Formula; Space group; System; Theory; Remark; Result
M-phase (P21/c) HfO₂ (010) film with 6 layers of metal ions and vacuum on both sides; -; per face and per 26 Å² cell: 1 O exchanged, each for 2 Cl; HSE06 on r2SCAN+rVV10 geometries; "this method missed its lab check; the k-mesh can miss a band edge"; average bulk-referenced IP of the two surfaces 9.32 eV
clean Si(001)-2×1; -; "reaction C2H2(g) → C2H2* (addition to dangling bonds; one C atom bonds to each site) at the two atoms of one dimer (bare Si and bare Si), 2.36 nm² cell"; r2SCAN+rVV10; one of the step's bonds has already formed; zero-point energy correction to the adsorption energy before reaction 0.02 eV
wurtzite AlN with B on 2.08% of the cation sites; -; stress-free, one quasi-random Al47BN48 cell; r2SCAN meta-GGA; not checked against measurements; "cell length a 3.097 Å; c lattice parameter 4.962 Å"
bare wurtzite ZnO(10-10); -; reaction Zn* + 2 HCl(g) + 2 NMe3(g) → Zn vacancy holding 2 H + ZnCl2(NMe3)2(g) at a top Zn atom (originally bonded to 3 O), 1.34 nm² cell; r2SCAN+rVV10; not checked against measurements; total reaction energy per atom removed -3.35 eV
gaseous iPrCp; -; name: isopropylcyclopentadienyl radical; ωB97M-V//ωB97X-D3(BJ); -; "carbon 2p content of the orbital containing the added electron in the relaxed negative ion 98 %; root-mean-square (RMS) radius of the orbital occupied by the extra electron in the geometry-optimized anion 1.9 Å"
B2H6 adsorbed on bare monoclinic ZrO2(-111); -; coverage 0.75 per nm², reacted: 1 of its B on 1 O, 3 of its H on 1 Zr, 1 of its B on 1 Zr, rearranged, and in the adsorbate 1 B-H bond opened; ωB97M-V//r2SCAN+rVV10; "not checked against measurements; other products may be lower"; reactive adsorption energy E_ads vs. gas-phase adsorbate (more negative = stronger binding) -1.82 eV
first transition state in the aqueous cleavage of the Si-N bond of Si(NHSiH3)2(NH2)-NH2 (a cluster model of silicon nitride) by water (helped by H2PO4⁻); -; "3 further explicit waters, etchant at 1 mol/L, associative path; at this point: Si-O forms"; B3LYP-D4/C-PCM; -; "internuclear distance of the scissile Si–N bond to the leaving group 1.870 Å; imaginary frequency (absolute value) 74 cm^-1; length of the forming Si–O bond 2.188 Å; attack angle relative to the bond to the leaving group 79 degrees"
bare RuAl(110) surface; -; Si atom (bonded to 2 H, and to 2 Ru and 2 Al of the surface) of intact adsorbed SiH3, adsorbed at a surface density of 1.00 × 10¹⁴ per cm²; r2SCAN ΔSCF on r2SCAN+rVV10 geometries; "its lab check passed, but had no case like this; partly dissociated, with a bond stretched by over 18%; at best metastable, as a reacted form is lower"; BE(Si 2p3/2) relative to the Fermi edge with single-line experimental calibration 99.43 eV
clean (0001) facet of Ru; -; "reaction Hf(OtBu)4 → C16H35HfO4* + H* (by C-H scission; Hf(OtBu)4 = tetrakis(tert-butoxo)hafnium) at a full inhibitor layer of butanethiol (bound by BuSH → C4H9S* + ½ H2; 5.7 per nm²), surface cell area 1.57 nm²"; optB88-vdW//r2SCAN+rVV10; "not checked against measurements; from a constrained structure, not a true saddle; the inhibitors move aside, over an unknown barrier"; "transition-state level, with the zero of energy at the separated reactants 4.00 eV; activation barrier from the adsorbed state 5.08 eV; change in transition-state energy due to the inhibitor (inhibited − uninhibited, most favorable site on each) 5.72 eV"
gas-phase dissociative ionization e⁻ + ZnH(OMe) → ZnH + OCH3⁺ (rearranged) + 2 e⁻; -; -; ωB97M-V//ωB97X-D3(BJ); not checked against measurements; 0 K thermochemical limit for the reaction 10.82 eV
Al atom dissolved interstitially in amorphous MgSiO₃; -; mean of per-cell minimum-energy sites; r2SCAN meta-GGA; "not checked against measurements; a learned potential made the glass; a charge between them is left out, as it didn't stay on the guest"; (+/3+) transition level above the valence band 2.95 eV
substitutional O at a lattice site 1.7 Å below the ferromagnetic Ni(100) surface; -; relaxed O position: off-site; rev-vdW-DF2; this method missed its lab check on pure metals; "energy of substituting oxygen from gaseous H₂O less H₂ for nickel, with the removed atom going to ferromagnetic solid nickel 0.54 eV; impurity segregation energy, E(this site) − E(same site type 5.2 Å deep) -2.40 eV"
gas-phase electron-impact dissociative ionization SiClBr₂ + e⁻ → Cl⁺ + SiBr₂ + 2e⁻; -; -; PBE0-D3(BJ)//ωB97X-D3(BJ); not checked against measurements; 0 K thermochemical limit for the reaction 15.98 eV
amorphous Al₂O₃ with 7.2 OH/nm²; -; dicarbonyl(methylcyclopentadienyl)(nitrosyl)molybdenum adsorbed, surface cell area 1.11 nm²; r2SCAN+rVV10; "one patch of a glass that a learned potential made; the slab has a lower form"; "adsorption-induced change in cell dipole moment, positive with the positive end outward 0.31 e Å; zero-point vibrational energy correction to E_ads 0.03 eV; entropy of adsorption in the harmonic approximation at 250 °C and 1 bar -201 J/(mol K)"
clean Si-Co-Si trilayer-terminated CoSi₂(111); -; N atom (bonded to H, C and Si, and to Si of the surface) of intact adsorbed SiH2(NHtBu)2, adsorbed at a surface density of 0.91 × 10¹⁴ per cm²; r2SCAN ΔSCF on r2SCAN+rVV10 geometries; "its lab check passed, but had no case like this; at best metastable, as a reacted form is lower"; BE(N 1s) relative to the Fermi edge with single-line experimental calibration 399.14 eV
CaF₂ bulk phase; Fm-3m; etch reaction CaF2(s) + 2 Hhfac(g) → Ca(hfac)2(g) + 2 HF(g); ωB97M-V//r2SCAN+rVV10; only r2SCAN+rVV10 has a lab check's verdict; total reaction energy per atom removed 2.80 eV
a shorted capacitor of polar (Pca21) Hf0.5Zr0.5O2 (001) between Mo(110) electrodes; -; 8 cation planes thick, ordered alloy, at +2% biaxial strain, bcc Mo strained to fit the film, abrupt single-domain model, polarization counted from cubic fluorite; RPBE on r2SCAN+rVV10 geometries; not checked against measurements; through-thickness electric field in the film (positive along P, negative against it) -0.5 MV/cm
free-standing (100) slab of tetragonal (P42/nmc) Hf₀.₅Zr₀.₅O₂ with 8 cation layers; -; planes indexed in a 3.6 × 3.6 × 5.2 Å lattice, alternating hafnium and zirconium planes, 2 F replacing oxygen at each of 3 site(s) per 37 Å² per face; r2SCAN+rVV10; "not checked against measurements; it may have no barrier to the lower form; only metastable"; "effective coordination number (ECoN) of cation layer 7 from the higher-vacuum-level surface 7.2; effective coordination number (ECoN) of cation layer 8 from the higher-vacuum-level surface 5.8"
α-cristobalite SiO₂(101) with 4.9 Q³ silanols/nm²; -; "surface O atom (bonded to H and Si, and to Al of the adsorbate; 0.1 Å below the adsorbate-free surface's top heavy atom) beside the adsorbed product of the step O-AlEt2* + H2O → O-AlEt(OH)* + C2H6 (earlier: AlEt3 monomer binds at O-H and loses Et as C2H6), adsorbed at a surface density of 0.61 × 10¹⁴ per cm²"; r2SCAN on r2SCAN+rVV10 geometries; the product may have lower forms; "initial-state Bader charge of O (no core hole) -1.52 e; net Bader charge of the core-ionized oxygen atom, core-hole charge included -0.93 e"
gas-phase dissociative ionization e⁻ + TiCp2Cl2 → TiCpCl2⁺ + Cp + 2 e⁻; -; -; ωB97M-V//ωB97X-D3(BJ); not checked against measurements; 0 K thermochemical limit for the reaction 10.05 eV
a-Ga-Zn-O (cation ratio Ga:Zn = 1:5); -; "O atom (bonded to 4 Zn; 2.84 Å from the defect) at interstitial H (charge +1; as a hydroxyl; nearest metals Zn at 2.3 Å, Zn at 2.4 Å, Zn at 2.5 Å, Zn at 2.7 Å and Zn at 3.0 Å)"; LAK on r2SCAN geometries; "such values missed their lab check; a learned potential made the glass"; ¹⁷O QCC (C_Q) -2.34 MHz
ZrRuSi; #189; geometry optimized at the r²SCAN level; HSE06 hybrid DFT; -; "ρ₀λ product along a (constant mean free path approximation) 47.2 ×10⁻¹⁶ Ω m²; (ρ₀λ)_c, constant mean free path 6.72 ×10⁻¹⁶ Ω m²; resistivity-mean free path product ρλ in the constant-λ approximation (from the orientationally averaged conductivity) 15.7 ×10⁻¹⁶ Ω m²"
SiClOCH(CH₃)₂* → SiOCH(CH₃)₂* + Cl* on C49 TiSi₂(021) (Si-terminated, a < c < b setting); -; -; rev-vdW-DF2; not checked against measurements; reaction energy at infinite separation of the adsorbed species -0.62 eV
reaction Mo(N(CH3)2)4(NH2)* → Mo(N(CH3)2)4(NH)* + H* on Mo/N-terminated β-Mo2N(001); -; -; harmonic transition-state theory on RPBE//rev-vdW-DF2; -; "log10(kf/s⁻¹) at 200 °C 1.1; log10(kf/s⁻¹) at 300 °C 3.2; log10(kf/s⁻¹) at 400 °C 4.6; log10(k_rev/s⁻¹) at 300 °C, per site at unit coverages -1.5"
Ta₃B₂; #127; (100) single crystal, in-plane transport perpendicular to [001], fully diffuse surface scattering (p = 0); r2SCAN + a Boltzmann size-effect model; "not checked against measurements; its bulk resistivity comes from a calculation that missed its lab check"; "resistivity at 295 K for a film thickness of 5 nm 27.8 micro-ohm cm; resistivity at 295 K for a film thickness of 10 nm 20.1 micro-ohm cm; resistivity at 295 K for a film thickness of 20 nm 15.6 micro-ohm cm"
gas-phase dissociative electron attachment e⁻ + BMe3(PH3) → BMe2(PH3)⁻ + CH3; -; -; r2SCAN-D4//ωB97X-D3(BJ); not checked against measurements; 0 K thermochemical limit for the reaction 2.83 eV
isolated neutral Rh–Ta diatomic system; -; lowest-energy state found, with respect to the isolated atoms; scalar-relativistic ωB97M-V; not checked against measurements; "interaction energy ΔE_int at 0.8 Å 635.1 eV; interaction energy ΔE_int at 0.9 Å 371.4 eV; interaction energy ΔE_int at 1 Å 220.1 eV"
uncovered (110) face of tungsten; -; "C atom (in C6H15NSi; bonded to 2 H and C, and to 2 W of the surface) of reacted SiH3(NiPr2) (split into C6H16NSi (on W) and H (on W)), adsorbed at a surface density of 0.88 × 10¹⁴ per cm²"; PBEsol ΔSCF on r2SCAN+rVV10 geometries; "not checked against measurements; other products may be lower"; C 1s binding energy shift with respect to C bound to 3 H and another C in gaseous SiH₃(NiPr₂) (adsorbate-free surface's work function added) -1.23 eV
a-In-Zn-O (cation ratio In:Zn = 1:3); -; "O atom (bonded to 4 Zn; 3.37 Å from the defect) at interstitial H (charge +1; as a hydroxyl; nearest metals Zn at 2.5 Å, Zn at 2.5 Å, Zn at 2.6 Å, Zn at 2.6 Å and Zn at 2.6 Å)"; HSE06 on r2SCAN geometries; "such values missed their lab check; a learned potential made the glass; includes a lasting rearrangement of the glass"; ¹⁷O QCC (C_Q) 4.60 MHz
formation of the FeCl⁺/O⁻ ion pair in electron collisions with free FeOCl molecules; -; -; CCSD(T)//ωB97X-D3(BJ); "not checked against measurements; some of this molecule's thresholds have a large triples correction; a ground state's spin is unsure"; 0 K thermochemical limit for the reaction 11.42 eV
O-site N in amorphous In-Zn mixed oxide ([In]:[Zn] = 2:1); -; EF = EC, relative to ½N₂ and ½O₂, O site with In neighbors at 2.07, 2.15, 2.23 and 2.52 Å in the pristine host; HSE06 hybrid DFT; "a learned potential made the glass; not checked against measurements, and a related check on crystals missed; one site in one model"; "ΔEf (charge +1) 4.55 eV; ΔEf (charge -1) 4.21 eV"
decomposition of chemisorbed or physisorbed AlH(CH₃)₂F to surface-bound AlH(CH₃)₂ and F on Al/Rh-terminated RhAl(110); -; -; rev-vdW-DF2; -; "Al–F distance in the transition state, breaking bond 2.93 Å; magnitude of the TS imaginary frequency with the slab atoms held fixed 73 cm^-1; q_Bader(ads) at the TS -0.51 e; ZPE(TS) − ZPE(reactant state) -0.03 eV"